At the Boltzmann equation in PET-MAD, on a structure that the potential relaxed and DFT didn't level, BiCsSb (space group No. 12) (temperature: 300) shows a share of the lattice thermal conductivity that is tunnelling between modes at 300 K by the Boltzmann equation in a learned potential of 15.84 %, a share of the heat-carrying phonons' scattering that is by four-phonon collisions at 300 K by the Boltzmann equation in a learned potential of 22.2 %, a free path beyond which half of the heat is carried at 300 K by the Boltzmann equation in a learned potential of 3.6 nm, a lattice thermal conductivity along a at 300 K by the Boltzmann equation in a learned potential of 0.39 W/(m K), a lattice thermal conductivity along b at 300 K by the Boltzmann equation in a learned potential of 0.54 W/(m K) and a lattice thermal conductivity along c at 300 K by the Boltzmann equation in a learned potential of 0.40 W/(m K). At the Boltzmann equation in PET-OMat, on a structure that the potential relaxed and DFT didn't level, TaCrO4 (space group No. 26) (temperature: 300) shows a share of the lattice thermal conductivity that is tunnelling between modes at 300 K by the Boltzmann equation in a learned potential of 2.00 %, a share of the heat-carrying phonons' scattering that is by four-phonon collisions at 300 K by the Boltzmann equation in a learned potential of 7.0 %, a free path beyond which half of the heat is carried at 300 K by the Boltzmann equation in a learned potential of 54.9 nm, a lattice thermal conductivity along a at 300 K by the Boltzmann equation in a learned potential of 29.21 W/(m K), a lattice thermal conductivity along b at 300 K by the Boltzmann equation in a learned potential of 8.98 W/(m K) and a lattice thermal conductivity along c at 300 K by the Boltzmann equation in a learned potential of 9.08 W/(m K). At the Boltzmann equation in PET-MAD, on a structure that the potential relaxed and DFT didn't level, Ga2ZnGeP4 (space group No. 121) (temperature: 300) shows a share of the lattice thermal conductivity that is tunnelling between modes at 300 K by the Boltzmann equation in a learned potential of 0.00 %, a share of the heat-carrying phonons' scattering that is by four-phonon collisions at 300 K by the Boltzmann equation in a learned potential of 13.0 %, a free path beyond which half of the heat is carried at 300 K by the Boltzmann equation in a learned potential of 501.6 nm, a lattice thermal conductivity along a at 300 K by the Boltzmann equation in a learned potential of 49.71 W/(m K), a lattice thermal conductivity along b at 300 K by the Boltzmann equation in a learned potential of 49.71 W/(m K) and a lattice thermal conductivity along c at 300 K by the Boltzmann equation in a learned potential of 47.89 W/(m K). According to Boltzmann equation in PET-MAD, on a structure that the potential relaxed and DFT didn't, CuScSe2 (space group P3m1) (temperature: 300) has a share of the lattice thermal conductivity that is tunnelling between modes at 300 K by the Boltzmann equation in a learned potential of 3.00 %, a share of the heat-carrying phonons' scattering that is by four-phonon collisions at 300 K by the Boltzmann equation in a learned potential of 9.0 %, a free path beyond which half of the heat is carried at 300 K by the Boltzmann equation in a learned potential of 45.2 nm, a lattice thermal conductivity along a at 300 K by the Boltzmann equation in a learned potential of 4.34 W/(m K), a lattice thermal conductivity along b at 300 K by the Boltzmann equation in a learned potential of 4.34 W/(m K) and a lattice thermal conductivity along c at 300 K by the Boltzmann equation in a learned potential of 3.00 W/(m K). At the Boltzmann equation in PET-MAD, on a structure that the potential relaxed and DFT didn't level, InAs (space group Pa-3) (temperature: 300, grain: 50) shows a share of the lattice thermal conductivity that is tunnelling between modes at 300 K by the Boltzmann equation in a learned potential of 1.38 %, a share of the heat-carrying phonons' scattering that is by four-phonon collisions at 300 K by the Boltzmann equation in a learned potential of 12.1 %, a free path beyond which half of the heat is carried at 300 K by the Boltzmann equation in a learned potential of 295.1 nm, a lattice thermal conductivity along a at 300 K by the Boltzmann equation in a learned potential of 10.98 W/(m K), a lattice thermal conductivity along b at 300 K by the Boltzmann equation in a learned potential of 10.98 W/(m K) and a lattice thermal conductivity along c at 300 K by the Boltzmann equation in a learned potential of 10.98 W/(m K). Experiment gives InAs (F-43m) a thermal conductivity of 0.26 W/(cm K), or 26 W/(m K) (300 K). Experiment gives InAs (zincblende, F-43m) a thermal conductivity of 27 W/(m K) (298 K). According to Boltzmann equation in PET-MAD, on a structure that the potential relaxed and DFT didn't, SnGeSi4 (space group P-3m1) (temperature: 300) has a share of the lattice thermal conductivity that is tunnelling between modes at 300 K by the Boltzmann equation in a learned potential of 0.66 %, a share of the heat-carrying phonons' scattering that is by four-phonon collisions at 300 K by the Boltzmann equation in a learned potential of 7.4 %, a free path beyond which half of the heat is carried at 300 K by the Boltzmann equation in a learned potential of 136.4 nm, a lattice thermal conductivity along a at 300 K by the Boltzmann equation in a learned potential of 45.00 W/(m K), a lattice thermal conductivity along b at 300 K by the Boltzmann equation in a learned potential of 45.00 W/(m K) and a lattice thermal conductivity along c at 300 K by the Boltzmann equation in a learned potential of 19.23 W/(m K). At the Boltzmann equation in PET-MAD, on a structure that the potential relaxed and DFT didn't level, LuBa2SbO6 (space group No. 225) (temperature: 300) shows a share of the lattice thermal conductivity that is tunnelling between modes at 300 K by the Boltzmann equation in a learned potential of 5.47 %, a share of the heat-carrying phonons' scattering that is by four-phonon collisions at 300 K by the Boltzmann equation in a learned potential of 19.8 %, a free path beyond which half of the heat is carried at 300 K by the Boltzmann equation in a learned potential of 11.4 nm, a lattice thermal conductivity along a at 300 K by the Boltzmann equation in a learned potential of 5.76 W/(m K), a lattice thermal conductivity along b at 300 K by the Boltzmann equation in a learned potential of 5.76 W/(m K) and a lattice thermal conductivity along c at 300 K by the Boltzmann equation in a learned potential of 5.76 W/(m K). According to Boltzmann equation in PET-MAD, on a structure that the potential relaxed and DFT didn't, Zn3P2O8 (space group No. 15) (temperature: 300) has a share of the lattice thermal conductivity that is tunnelling between modes at 300 K by the Boltzmann equation in a learned potential of 17.08 %, a share of the heat-carrying phonons' scattering that is by four-phonon collisions at 300 K by the Boltzmann equation in a learned potential of 27.8 %, a free path beyond which half of the heat is carried at 300 K by the Boltzmann equation in a learned potential of 11.9 nm, a lattice thermal conductivity along a at 300 K by the Boltzmann equation in a learned potential of 2.06 W/(m K), a lattice thermal conductivity along b at 300 K by the Boltzmann equation in a learned potential of 2.08 W/(m K) and a lattice thermal conductivity along c at 300 K by the Boltzmann equation in a learned potential of 1.53 W/(m K). At the Boltzmann equation in PET-MAD, on a structure that the potential relaxed and DFT didn't level, Sc2Pt2BiSb (space group P-4m2) (temperature: 300, grain: 50) shows a share of the lattice thermal conductivity that is tunnelling between modes at 300 K by the Boltzmann equation in a learned potential of 0.42 %, a share of the heat-carrying phonons' scattering that is by four-phonon collisions at 300 K by the Boltzmann equation in a learned potential of 6.9 %, a free path beyond which half of the heat is carried at 300 K by the Boltzmann equation in a learned potential of 122.0 nm, a lattice thermal conductivity along a at 300 K by the Boltzmann equation in a learned potential of 10.31 W/(m K), a lattice thermal conductivity along b at 300 K by the Boltzmann equation in a learned potential of 10.31 W/(m K) and a lattice thermal conductivity along c at 300 K by the Boltzmann equation in a learned potential of 9.34 W/(m K). According to Boltzmann equation in PET-MAD, on a structure that the potential relaxed and DFT didn't, CuRhO2 (space group P63/mmc) (temperature: 300, grain: 50) has a share of the lattice thermal conductivity that is tunnelling between modes at 300 K by the Boltzmann equation in a learned potential of 0.29 %, a share of the heat-carrying phonons' scattering that is by four-phonon collisions at 300 K by the Boltzmann equation in a learned potential of 13.7 %, a free path beyond which half of the heat is carried at 300 K by the Boltzmann equation in a learned potential of 93.4 nm, a lattice thermal conductivity along a at 300 K by the Boltzmann equation in a learned potential of 59.23 W/(m K), a lattice thermal conductivity along b at 300 K by the Boltzmann equation in a learned potential of 59.23 W/(m K) and a lattice thermal conductivity along c at 300 K by the Boltzmann equation in a learned potential of 54.04 W/(m K). According to Boltzmann equation in PET-MAD, on a structure that the potential relaxed and DFT didn't, BaTaNbSe4 (space group Pbcm) (temperature: 300) has a share of the lattice thermal conductivity that is tunnelling between modes at 300 K by the Boltzmann equation in a learned potential of 2.98 %, a share of the heat-carrying phonons' scattering that is by four-phonon collisions at 300 K by the Boltzmann equation in a learned potential of 3.7 %, a free path beyond which half of the heat is carried at 300 K by the Boltzmann equation in a learned potential of 48.5 nm, a lattice thermal conductivity along a at 300 K by the Boltzmann equation in a learned potential of 3.95 W/(m K), a lattice thermal conductivity along b at 300 K by the Boltzmann equation in a learned potential of 1.98 W/(m K) and a lattice thermal conductivity along c at 300 K by the Boltzmann equation in a learned potential of 3.07 W/(m K). At the Boltzmann equation in PET-MAD, on a structure that the potential relaxed and DFT didn't level, Sr3Nb4O8Te (space group P21/m) (temperature: 300) shows a share of the lattice thermal conductivity that is tunnelling between modes at 300 K by the Boltzmann equation in a learned potential of 3.37 %, a share of the heat-carrying phonons' scattering that is by four-phonon collisions at 300 K by the Boltzmann equation in a learned potential of 5.0 %, a free path beyond which half of the heat is carried at 300 K by the Boltzmann equation in a learned potential of 19.4 nm, a lattice thermal conductivity along a at 300 K by the Boltzmann equation in a learned potential of 10.97 W/(m K), a lattice thermal conductivity along b at 300 K by the Boltzmann equation in a learned potential of 9.74 W/(m K) and a lattice thermal conductivity along c at 300 K by the Boltzmann equation in a learned potential of 2.79 W/(m K). At the Boltzmann equation in PET-MAD, on a structure that the potential relaxed and DFT didn't level, GaPON2 (space group No. 9) (temperature: 300) shows a share of the lattice thermal conductivity that is tunnelling between modes at 300 K by the Boltzmann equation in a learned potential of 0.52 %, a share of the heat-carrying phonons' scattering that is by four-phonon collisions at 300 K by the Boltzmann equation in a learned potential of 10.9 %, a free path beyond which half of the heat is carried at 300 K by the Boltzmann equation in a learned potential of 121.1 nm, a lattice thermal conductivity along a at 300 K by the Boltzmann equation in a learned potential of 18.93 W/(m K), a lattice thermal conductivity along b at 300 K by the Boltzmann equation in a learned potential of 18.92 W/(m K) and a lattice thermal conductivity along c at 300 K by the Boltzmann equation in a learned potential of 20.53 W/(m K). At the Boltzmann equation in PET-OMat, on a structure that the potential relaxed and DFT didn't level, Ni4AsPO8F2 (space group No. 14) (temperature: 300) shows a share of the lattice thermal conductivity that is tunnelling between modes at 300 K by the Boltzmann equation in a learned potential of 20.71 %, a share of the heat-carrying phonons' scattering that is by four-phonon collisions at 300 K by the Boltzmann equation in a learned potential of 5.4 %, a free path beyond which half of the heat is carried at 300 K by the Boltzmann equation in a learned potential of 28.0 nm, a lattice thermal conductivity along a at 300 K by the Boltzmann equation in a learned potential of 2.68 W/(m K), a lattice thermal conductivity along b at 300 K by the Boltzmann equation in a learned potential of 3.28 W/(m K) and a lattice thermal conductivity along c at 300 K by the Boltzmann equation in a learned potential of 2.82 W/(m K). At the Boltzmann equation in PET-MAD, on a structure that the potential relaxed and DFT didn't level, AlGa2ZnLaP4O (space group No. 160) (temperature: 300) shows a share of the lattice thermal conductivity that is tunnelling between modes at 300 K by the Boltzmann equation in a learned potential of 0.97 %, a share of the heat-carrying phonons' scattering that is by four-phonon collisions at 300 K by the Boltzmann equation in a learned potential of 5.9 %, a free path beyond which half of the heat is carried at 300 K by the Boltzmann equation in a learned potential of 99.8 nm, a lattice thermal conductivity along a at 300 K by the Boltzmann equation in a learned potential of 15.14 W/(m K), a lattice thermal conductivity along b at 300 K by the Boltzmann equation in a learned potential of 15.14 W/(m K) and a lattice thermal conductivity along c at 300 K by the Boltzmann equation in a learned potential of 7.29 W/(m K). At the Boltzmann equation in PET-MAD, on a structure that the potential relaxed and DFT didn't level, YBO3 (space group No. 63) (temperature: 300) shows a share of the lattice thermal conductivity that is tunnelling between modes at 300 K by the Boltzmann equation in a learned potential of 5.00 %, a share of the heat-carrying phonons' scattering that is by four-phonon collisions at 300 K by the Boltzmann equation in a learned potential of 3.0 %, a free path beyond which half of the heat is carried at 300 K by the Boltzmann equation in a learned potential of 47.5 nm, a lattice thermal conductivity along a at 300 K by the Boltzmann equation in a learned potential of 6.08 W/(m K), a lattice thermal conductivity along b at 300 K by the Boltzmann equation in a learned potential of 6.82 W/(m K) and a lattice thermal conductivity along c at 300 K by the Boltzmann equation in a learned potential of 8.41 W/(m K). According to Boltzmann equation in PET-MAD, on a structure that the potential relaxed and DFT didn't, LaN (space group No. 225) (temperature: 300) has a share of the lattice thermal conductivity that is tunnelling between modes at 300 K by the Boltzmann equation in a learned potential of 2.00 %, a share of the heat-carrying phonons' scattering that is by four-phonon collisions at 300 K by the Boltzmann equation in a learned potential of 13.0 %, a free path beyond which half of the heat is carried at 300 K by the Boltzmann equation in a learned potential of 13.8 nm, a lattice thermal conductivity along a at 300 K by the Boltzmann equation in a learned potential of 8.11 W/(m K), a lattice thermal conductivity along b at 300 K by the Boltzmann equation in a learned potential of 8.11 W/(m K) and a lattice thermal conductivity along c at 300 K by the Boltzmann equation in a learned potential of 8.11 W/(m K). According to Boltzmann equation in PET-MAD, on a structure that the potential relaxed and DFT didn't, Al2ZnKAs3 (space group No. 131) (temperature: 300) has a share of the lattice thermal conductivity that is tunnelling between modes at 300 K by the Boltzmann equation in a learned potential of 5.55 %, a share of the heat-carrying phonons' scattering that is by four-phonon collisions at 300 K by the Boltzmann equation in a learned potential of 9.3 %, a free path beyond which half of the heat is carried at 300 K by the Boltzmann equation in a learned potential of 20.6 nm, a lattice thermal conductivity along a at 300 K by the Boltzmann equation in a learned potential of 2.85 W/(m K), a lattice thermal conductivity along b at 300 K by the Boltzmann equation in a learned potential of 2.85 W/(m K) and a lattice thermal conductivity along c at 300 K by the Boltzmann equation in a learned potential of 3.17 W/(m K). At the Boltzmann equation in PET-MAD, on a structure that the potential relaxed and DFT didn't level, MoSBr (space group No. 216) (temperature: 300) shows a share of the lattice thermal conductivity that is tunnelling between modes at 300 K by the Boltzmann equation in a learned potential of 2.98 %, a share of the heat-carrying phonons' scattering that is by four-phonon collisions at 300 K by the Boltzmann equation in a learned potential of 4.3 %, a free path beyond which half of the heat is carried at 300 K by the Boltzmann equation in a learned potential of 39.5 nm, a lattice thermal conductivity along a at 300 K by the Boltzmann equation in a learned potential of 4.14 W/(m K), a lattice thermal conductivity along b at 300 K by the Boltzmann equation in a learned potential of 4.14 W/(m K) and a lattice thermal conductivity along c at 300 K by the Boltzmann equation in a learned potential of 4.14 W/(m K). According to Boltzmann equation in PET-MAD, on a structure that the potential relaxed and DFT didn't, Th3Bi2La5SbO8Te (space group No. 99) (temperature: 300) has a share of the lattice thermal conductivity that is tunnelling between modes at 300 K by the Boltzmann equation in a learned potential of 2.71 %, a share of the heat-carrying phonons' scattering that is by four-phonon collisions at 300 K by the Boltzmann equation in a learned potential of 8.0 %, a free path beyond which half of the heat is carried at 300 K by the Boltzmann equation in a learned potential of 27.7 nm, a lattice thermal conductivity along a at 300 K by the Boltzmann equation in a learned potential of 9.51 W/(m K), a lattice thermal conductivity along b at 300 K by the Boltzmann equation in a learned potential of 9.51 W/(m K) and a lattice thermal conductivity along c at 300 K by the Boltzmann equation in a learned potential of 1.78 W/(m K). At the Boltzmann equation in PET-MAD, on a structure that the potential relaxed and DFT didn't level, SrCs2O2 (space group No. 60) (temperature: 300) shows a share of the lattice thermal conductivity that is tunnelling between modes at 300 K by the Boltzmann equation in a learned potential of 20.00 %, a share of the heat-carrying phonons' scattering that is by four-phonon collisions at 300 K by the Boltzmann equation in a learned potential of 15.0 %, a free path beyond which half of the heat is carried at 300 K by the Boltzmann equation in a learned potential of 4.8 nm, a lattice thermal conductivity along a at 300 K by the Boltzmann equation in a learned potential of 0.79 W/(m K), a lattice thermal conductivity along b at 300 K by the Boltzmann equation in a learned potential of 0.90 W/(m K) and a lattice thermal conductivity along c at 300 K by the Boltzmann equation in a learned potential of 1.96 W/(m K). At the Boltzmann equation in PET-MAD, on a structure that the potential relaxed and DFT didn't level, Mo9Ag2Tl2Se11 (space group No. 15) (temperature: 300) shows a share of the lattice thermal conductivity that is tunnelling between modes at 300 K by the Boltzmann equation in a learned potential of 67.12 %, a share of the heat-carrying phonons' scattering that is by four-phonon collisions at 300 K by the Boltzmann equation in a learned potential of 13.0 %, a free path beyond which half of the heat is carried at 300 K by the Boltzmann equation in a learned potential of 1.0 nm, a lattice thermal conductivity along a at 300 K by the Boltzmann equation in a learned potential of 0.26 W/(m K), a lattice thermal conductivity along b at 300 K by the Boltzmann equation in a learned potential of 0.23 W/(m K) and a lattice thermal conductivity along c at 300 K by the Boltzmann equation in a learned potential of 0.33 W/(m K). At the Boltzmann equation in PET-MAD, on a structure that the potential relaxed and DFT didn't level, ZnCdMgP2 (space group No. 142) (temperature: 300) shows a share of the lattice thermal conductivity that is tunnelling between modes at 300 K by the Boltzmann equation in a learned potential of 38.85 %, a share of the heat-carrying phonons' scattering that is by four-phonon collisions at 300 K by the Boltzmann equation in a learned potential of 10.5 %, a free path beyond which half of the heat is carried at 300 K by the Boltzmann equation in a learned potential of 23.4 nm, a lattice thermal conductivity along a at 300 K by the Boltzmann equation in a learned potential of 0.75 W/(m K), a lattice thermal conductivity along b at 300 K by the Boltzmann equation in a learned potential of 0.75 W/(m K) and a lattice thermal conductivity along c at 300 K by the Boltzmann equation in a learned potential of 0.61 W/(m K). At the Boltzmann equation in PET-MAD, on a structure that the potential relaxed and DFT didn't level, SnCdP2 (space group No. 115) (temperature: 300) shows a share of the lattice thermal conductivity that is tunnelling between modes at 300 K by the Boltzmann equation in a learned potential of 0.12 %, a share of the heat-carrying phonons' scattering that is by four-phonon collisions at 300 K by the Boltzmann equation in a learned potential of 19.0 %, a free path beyond which half of the heat is carried at 300 K by the Boltzmann equation in a learned potential of 212.7 nm, a lattice thermal conductivity along a at 300 K by the Boltzmann equation in a learned potential of 21.31 W/(m K), a lattice thermal conductivity along b at 300 K by the Boltzmann equation in a learned potential of 21.31 W/(m K) and a lattice thermal conductivity along c at 300 K by the Boltzmann equation in a learned potential of 20.13 W/(m K). Measurements on SnCdP2 (chalcopyrite, I-42d) find a thermal conductivity of 14 W/(m K) (300 K). At the Boltzmann equation in PET-MAD, on a structure that the potential relaxed and DFT didn't level, Rb2Au2SnSe2S2 (space group Pbcn) (temperature: 300) shows a share of the lattice thermal conductivity that is tunnelling between modes at 300 K by the Boltzmann equation in a learned potential of 37.11 %, a share of the heat-carrying phonons' scattering that is by four-phonon collisions at 300 K by the Boltzmann equation in a learned potential of 18.2 %, a free path beyond which half of the heat is carried at 300 K by the Boltzmann equation in a learned potential of 4.5 nm, a lattice thermal conductivity along a at 300 K by the Boltzmann equation in a learned potential of 0.19 W/(m K), a lattice thermal conductivity along b at 300 K by the Boltzmann equation in a learned potential of 0.47 W/(m K) and a lattice thermal conductivity along c at 300 K by the Boltzmann equation in a learned potential of 0.30 W/(m K). According to Boltzmann equation in PET-MAD, on a structure that the potential relaxed and DFT didn't, SnCd6O8 (space group No. 225) (temperature: 300) has a share of the lattice thermal conductivity that is tunnelling between modes at 300 K by the Boltzmann equation in a learned potential of 8.77 %, a share of the heat-carrying phonons' scattering that is by four-phonon collisions at 300 K by the Boltzmann equation in a learned potential of 4.9 %, a free path beyond which half of the heat is carried at 300 K by the Boltzmann equation in a learned potential of 44.8 nm, a lattice thermal conductivity along a at 300 K by the Boltzmann equation in a learned potential of 5.07 W/(m K), a lattice thermal conductivity along b at 300 K by the Boltzmann equation in a learned potential of 5.07 W/(m K) and a lattice thermal conductivity along c at 300 K by the Boltzmann equation in a learned potential of 5.07 W/(m K). At the Boltzmann equation in PET-MAD, on a structure that the potential relaxed and DFT didn't level, Y2Pb2O7 (space group No. 227) (temperature: 300, grain: 50) shows a share of the lattice thermal conductivity that is tunnelling between modes at 300 K by the Boltzmann equation in a learned potential of 11.51 %, a share of the heat-carrying phonons' scattering that is by four-phonon collisions at 300 K by the Boltzmann equation in a learned potential of 4.9 %, a free path beyond which half of the heat is carried at 300 K by the Boltzmann equation in a learned potential of 46.4 nm, a lattice thermal conductivity along a at 300 K by the Boltzmann equation in a learned potential of 4.50 W/(m K), a lattice thermal conductivity along b at 300 K by the Boltzmann equation in a learned potential of 4.50 W/(m K) and a lattice thermal conductivity along c at 300 K by the Boltzmann equation in a learned potential of 4.50 W/(m K). At the Boltzmann equation in PET-MAD, on a structure that the potential relaxed and DFT didn't level, SnNiTi (space group No. 216) (temperature: 300) shows a share of the lattice thermal conductivity that is tunnelling between modes at 300 K by the Boltzmann equation in a learned potential of 0.50 %, a share of the heat-carrying phonons' scattering that is by four-phonon collisions at 300 K by the Boltzmann equation in a learned potential of 6.1 %, a free path beyond which half of the heat is carried at 300 K by the Boltzmann equation in a learned potential of 83.4 nm, a lattice thermal conductivity along a at 300 K by the Boltzmann equation in a learned potential of 16.91 W/(m K), a lattice thermal conductivity along b at 300 K by the Boltzmann equation in a learned potential of 16.91 W/(m K) and a lattice thermal conductivity along c at 300 K by the Boltzmann equation in a learned potential of 16.91 W/(m K). As measured, SnNiTi (F-43m) has a thermal conductivity of 7 W/(m K) (half-Heusler, 298 K, cast, total) and a thermal conductivity of 9 W/(m K) (half-Heusler, 298 K, total, approximate). According to Boltzmann equation in PET-MAD, on a structure that the potential relaxed and DFT didn't, GeS2 (space group No. 137) (temperature: 300) has a share of the lattice thermal conductivity that is tunnelling between modes at 300 K by the Boltzmann equation in a learned potential of 1.00 %, a share of the heat-carrying phonons' scattering that is by four-phonon collisions at 300 K by the Boltzmann equation in a learned potential of 7.0 %, a free path beyond which half of the heat is carried at 300 K by the Boltzmann equation in a learned potential of 54.2 nm, a lattice thermal conductivity along a at 300 K by the Boltzmann equation in a learned potential of 35.83 W/(m K), a lattice thermal conductivity along b at 300 K by the Boltzmann equation in a learned potential of 35.83 W/(m K) and a lattice thermal conductivity along c at 300 K by the Boltzmann equation in a learned potential of 0.47 W/(m K). According to Boltzmann equation in PET-MAD, on a structure that the potential relaxed and DFT didn't, TiMgSb2O8 (space group No. 65) (temperature: 300, grain: 20) has a share of the lattice thermal conductivity that is tunnelling between modes at 300 K by the Boltzmann equation in a learned potential of 1.74 %, a share of the heat-carrying phonons' scattering that is by four-phonon collisions at 300 K by the Boltzmann equation in a learned potential of 3.4 %, a free path beyond which half of the heat is carried at 300 K by the Boltzmann equation in a learned potential of 58.3 nm, a lattice thermal conductivity along a at 300 K by the Boltzmann equation in a learned potential of 15.15 W/(m K), a lattice thermal conductivity along b at 300 K by the Boltzmann equation in a learned potential of 22.10 W/(m K) and a lattice thermal conductivity along c at 300 K by the Boltzmann equation in a learned potential of 28.96 W/(m K). At the Boltzmann equation in PET-OMat, on a structure that the potential relaxed and DFT didn't level, MnNiC2O6 (space group No. 148) (temperature: 300) shows a share of the lattice thermal conductivity that is tunnelling between modes at 300 K by the Boltzmann equation in a learned potential of 3.93 %, a share of the heat-carrying phonons' scattering that is by four-phonon collisions at 300 K by the Boltzmann equation in a learned potential of 7.5 %, a free path beyond which half of the heat is carried at 300 K by the Boltzmann equation in a learned potential of 16.0 nm, a lattice thermal conductivity along a at 300 K by the Boltzmann equation in a learned potential of 7.19 W/(m K), a lattice thermal conductivity along b at 300 K by the Boltzmann equation in a learned potential of 7.19 W/(m K) and a lattice thermal conductivity along c at 300 K by the Boltzmann equation in a learned potential of 7.02 W/(m K). At the Boltzmann equation in PET-MAD, on a structure that the potential relaxed and DFT didn't level, MgTi(PO4)2 (space group C2/m) (temperature: 300, grain: 20) shows a share of the lattice thermal conductivity that is tunnelling between modes at 300 K by the Boltzmann equation in a learned potential of 13.13 %, a share of the heat-carrying phonons' scattering that is by four-phonon collisions at 300 K by the Boltzmann equation in a learned potential of 11.8 %, a free path beyond which half of the heat is carried at 300 K by the Boltzmann equation in a learned potential of 9.4 nm, a lattice thermal conductivity along a at 300 K by the Boltzmann equation in a learned potential of 4.20 W/(m K), a lattice thermal conductivity along b at 300 K by the Boltzmann equation in a learned potential of 4.79 W/(m K) and a lattice thermal conductivity along c at 300 K by the Boltzmann equation in a learned potential of 2.80 W/(m K).